HSE06 ΔSCF run on GeO2 on Ge(001), Ge atom (bonded to 5 O at 1.75 to 2.00 Å; 3.3 Å from the defect's centre; 2.9 Å into the amorphous GeO2 from the interface) at interstitial H (charge -1; 0.1 Å into the amorphous GeO2 from the interface) in a stack (remark: atoms' shifts narrowly missed their lab check; one small model of the interface; includes a wider rearrangement of the stack; atoms move off their sites; includes this model's interface dipole) finished: BE(Ge 2p) − mean BE(Ge 2p inside defect-free Ge) = 1.62 eV
PBEsol ΔSCF on HSE06 geometries run on coherently strained Si₀.₅Ge₀.₅ on (001) silicon, Ge atom (bonded to 2 Ge at 2.46 Å and 1 Si at 2.46 Å; 2.1 Å from the defect's centre; 4.7 Å into the Si0.5Ge0.5 from the interface) at a Si vacancy (charge -2; 3.5 Å into the Si0.5Ge0.5 from the interface) in a stack (remark: atoms' shifts narrowly missed their lab check; one small model of the interface) finished: Ge 2p CLS vs. the same atom with the defect absent = -0.84 eV, Ge 2p chemical shift due to initial-state effects, relative to the same atom in the defect-free system = -0.76 eV, Ge 2p ΔBE, final-state part (with defect minus without, same atom) = -0.08 eV
HSE06 ΔSCF on r2SCAN geometries run on w-AlN, Ge_Al–S_N, charge -2, atom: Ge with 2 N at 2.01 to 2.46 Å, 1 S at 2.32 Å and 3 Al at 2.44 to 2.62 Å, part of the defect (remark: such values missed their lab check) finished: Ge 2p BE shift referenced to the germanium-on-aluminum defect with charge +1 = -4.43 eV
r2SCAN ΔSCF run on α-Ge, B_Ge–S_Ge, at the measured lattice, charge +1, atom: Ge with 1 S at 2.43 Å and 3 Ge at 2.45 to 2.47 Å, 2.4 Å from the defect (remark: such values missed their lab check; one k-point can split like atoms by about 0.3 eV; less sure, as charge may have moved towards the hole) finished: Ge 2p core-level shift relative to the perfect crystal = 0.80 eV, final-state relaxation contribution to the Ge 2p BE shift from the perfect-lattice value = 0.05 eV